Computed values

We ran DFT (PBEsol) on Co5Ir [P4/mmm, #123] (-1% biaxial strain in the (001) plane) and found that its strain normal to the (001) plane is 1.354 %.
When Y3CoAl3Si2 [P-62m, #189] (+3% shear strain between [0001] and [1-100]) is calculated with rVV10, the density of states within about 0.2 eV of the Fermi level is 0.296 states/eV per atom, the energy relative to the unstrained cell is 5.182 meV/atom and the shear stress is 2.914 GPa.
When Cu3Al2Sn [Amm2, #38] is calculated with DFT (r2SCAN), the density is 6.772 g/cm³, the mean distance to the nearest neighbour is 2.612 Å, the lattice constant a is 3.933 Å, the lattice constant b is 3.912 Å, the lattice constant c is 11.58 Å and the mean distance from the Al site to its 13 nearest neighbours is 2.808 Å.
When Sc4GeTe3 [Pm-3m] is calculated with DFT (r2SCAN), the volume is 24.4 Å³/atom.
When IrCu6 [R-3m, #166] is calculated with DFT (PBEsol), the formation energy is 0.10 eV/atom.
When TiCu2Al [P4/mmm] (P4/mmm order with 33% unlike pairs) is calculated with SevenNet-l3i5 (machine-learned potential), the energy relative to the Fm-3m order is 95.23 meV/atom.
When Ba2RhZnSe6 [Fm-3m, #225] is calculated with DFT (r2SCAN), the volume is 25.7 Å³/atom.
When TaPtS2Se2 [Pm] is calculated with rev-vdW-DF2, the formation energy is -0.62 eV/atom.